Computed values

compound  case  theory  remark  result
gas-phase reaction Rh(C5Me5)(CO)2 + H2 → RhH(CO)2 + C5Me5H  -  CCSD(T)//PBE0-D3(BJ)  not checked against measurements; the saddle lies below the separated products; oxidative addition wasn't searched  Δ‡H (one step, 298 K, from separated reactants) 170.6 kJ mol⁻¹
a Si dangling bond (backed by three Si) near the interface of SiO2 on Si(001)  0.7 Å into the Si from interface 2, total charge 0, reaction: Si• + H2 → Si-H + H  LC-ωPBE  one path at one site in one model; the released atom ends up bonded, not free; an end point may not be fully relaxed; more than one step, with one saddle converged; the same calculation in HSE06 missed its lab check  barrier for the forward reaction 1.11 eV
the bcc Mo(110) / 7.1 H atoms per nm² / bcc Mo(110) junction  listed from the bottom up, close-packed rows parallel  DFT (r2SCAN)  an idealized interface  mean net Bader charge on interlayer H -0.55 e; shortest H–Mo interatomic distance 1.85 Å
gaseous AlMe2(SH)  name: dimethyl(sulfanyl)aluminium  ωB97M-V//ωB97X-D3(BJ)  -  root-mean-square orbital radius r<sub>rms</sub> of the excess electron (relaxed anion) 2.5 Å
Si(100)-(2×1), with one H on each dimer atom, then modified (H replaced by Cl: 6.8 per nm²)  recoil ejection of SiCl from the surface, kick along the outward normal to the group SiCl as a whole, which has 3 Si-Si bonds to the surface and whose Si lies 1.94 Å below the highest atom, 1.18 nm² cell at 0 K, one trajectory after a recoil of 9.526 eV  r2SCAN molecular dynamics  -  SiCl height at 120.21 fs relative to its initial position 3.53 Å; SiCl height at 153.44 fs relative to its initial position 4.01 Å
Mg-doped polar orthorhombic HfO<sub>2</sub> (Pca2₁) with Mg on 3.12% of cation sites and charge-compensating vacancies on 1.56% of O sites  (001) thin film under 0% biaxial strain, one quasirandom Hf<sub>31</sub>MgO<sub>63</sub> supercell  DFT (PBEsol)  not checked against measurements  a lattice parameter 5.221 Å; unit-cell dimension along the b axis 5.015 Å; cell parameter c 5.053 Å
isolated system of one neutral yttrium atom and one neutral lanthanum atom  lowest electronic state found, relative to the separated-atom limit  scalar-relativistic LDA  not checked against measurements  interaction potential at an internuclear distance of 2.4 Å -2.555 eV
dried a-SiO<sub>2</sub> substrate with strained Si exposed at the surface and free OH at 1.4 groups/nm²  reaction Ru(tmm)(CO)3 → Ru(tmm)(CO)2* + CO (Ru(tmm)(CO)3 = tricarbonyl(trimethylenemethane)ruthenium), 1.45 nm² periodic slab, gas held at 10 Pa  transition-state theory on optB88-vdW//r2SCAN+rVV10  r2SCAN+rVV10 missed its lab check on sticking probabilities; a lower path may exist; one patch of a glass that a learned potential made; the slab has a lower form; with estimated vibrations  log10 of the site-normalised net rate (s⁻¹) at 150 °C, parallel reactions not considered -13.1; log10 of the site-normalised net rate (s⁻¹) at 250 °C, parallel reactions not considered -10.8; log10 of the site-normalised net rate (s⁻¹) at 350 °C, parallel reactions not considered -9.2; log10 of the site-normalised net rate (s⁻¹) at 450 °C, parallel reactions not considered -8.1